crystal & system & method & remark & E$_{TS}$ − E$_{IS}$, with the adsorbed reactant as initial state [eV] \\
\hline
reaction Ir(CH2CHCHCH2)(Cp)* → Ir(Cp)* + CH2CHCHCH2* on Ir(211) precovered with 7.7 CO per nm² & simulation cell of 1.82 nm² in the surface plane & RPBE//rev-vdW-DF2 & the saddle has no imaginary mode on a rigid slab; the reactant is unbound in this method, so this means little & 0.45 \\